Calculated properties

Co(0001) (clean surface), reaction C4H9S* → C4H9* + S* at a full inhibitor layer of butanethiol (bound by BuSH → C4H9S* + ½ H2; 6.1 per nm²), in-plane cell area 1.47 nm² by transition-state theory on rev-vdW-DF2//r2SCAN+rVV10 (remark: r2SCAN+rVV10 missed its lab check on layers' densities and losses; other bonds change too; the product can fall back, so it assumes a further step that takes 1 s; the products may lie far above their lowest places) -> log10(net TOF / s⁻¹) at 150 °C, without competing reactions -10.4, log10(net TOF / s⁻¹) at 250 °C, without competing reactions -8.4, log10(net TOF / s⁻¹) at 350 °C, without competing reactions -7.1, log10(net TOF / s⁻¹) at 450 °C, without competing reactions -6.1
monoclinic hafnium oxide [P21/c, No. 14], oxygen-site carbon (C_O), 3-coordinate O site, mean O–Hf bond length 2.08 Å, spin-only moments 0 μB (charge +6) and 1 μB (charge +5) by DD-r2SCAN (remark: it has rearranged away from the named sites; one charge is never the lowest (negative U); an unsure charge correction) -> (+6/+5) level relative to the valence band maximum 3.07 eV, (+6/+5) level's depth below the conduction band minimum 3.51 eV
polar orthorhombic Hf0.5Zr0.5O2 (space group 29) with cation-site Sc at 6.25% and compensating O vacancies on 1.56% of the O sublattice, (111) growth plane, -1% biaxial strain, disorder represented by a single quasi-random Hf15Zr15Sc2O63 supercell by r2SCAN+rVV10 -> mean atomic charge of Sc from Bader analysis 2.11 e, mean atomic charge of Hf from Bader analysis 2.72 e, mean atomic charge of Zr from Bader analysis 2.69 e, mean atomic charge of O from Bader analysis -1.35 e
clean (100) surface of TiN, reaction HfCp2Cl2 → Hf(C5H5)Cl2* + C5H5* (HfCp2Cl2 = dichlorobis(cyclopentadienyl)hafnium), A = 1.16 nm², P = 10 Pa by transition-state theory on rev-vdW-DF2//r2SCAN+rVV10 (remark: this method missed its lab check on sticking probabilities; the path was followed in a higher electronic state) -> log10(net TOF / s⁻¹) at 150 °C, without competing reactions -2.2, log10(net TOF / s⁻¹) at 250 °C, without competing reactions -2.0, log10(net TOF / s⁻¹) at 350 °C, without competing reactions -1.8, log10(net TOF / s⁻¹) at 450 °C, without competing reactions -1.6